[DFT (PBEsol)] CoH₆LiNa₂ (Fm3̄m, cubic): V/N = 8.5 A^3/atom
[HSE06 hybrid DFT] GePd₈ (I4/mmm, tetragonal): calculated VBM–CBM gap = 0.00 eV
[HSE06 hybrid DFT] BeMgP₄Si₂ (I4̄, tetragonal): calculated VBM–CBM gap = 1.98 eV
[DFT (PBEsol)] C₂InSc₄Sn (P6̄m2, hexagonal), on the lattice of Ti4InSnC2: bulk modulus = 208 GPa
[SevenNet-0 (machine-learned potential)] GaNiRu₂Zr₄ (R3̄m, rhombohedral): elastic stiffness constant C44 = 24.74 GPa, Poisson's ratio from the Hill-averaged bulk and shear moduli = 0.419, isotropic aggregate VP = 4.555 km s⁻¹, transverse wave speed cT in a polycrystalline solid = 1.697 km s⁻¹, Debye temperature ΘD from the average sound velocity = 219.4 K
[HSEsol] Hf₂S₃Se (Fmm2, orthorhombic), at 12 GPa: calculated VBM–CBM gap = 0.00 eV
[SevenNet-0 (machine-learned potential)] Cu₂HPSe₄ (P1, triclinic): G_Hill = 11.49 GPa, isotropic Young's modulus in the Voigt–Reuss–Hill (VRH) scheme = 30.62 GPa, Poisson's ratio from the Hill-averaged bulk and shear moduli = 0.332, isotropic aggregate VP = 3.046 km s⁻¹, transverse wave speed cT in a polycrystalline solid = 1.528 km s⁻¹, Debye temperature ΘD from the average sound velocity = 187.9 K
[r2SCAN meta-GGA] AsAt₃P₂Sr₆ (C2/m, monoclinic), +2% uniaxial strain along [100], other dimensions held: nearest-neighbor distance averaged over all atoms = 3.202 Å, shortest P–X distance (X in the first shell) = 3.045 Å, longest P–X distance (X = first-shell neighbor) = 3.087 Å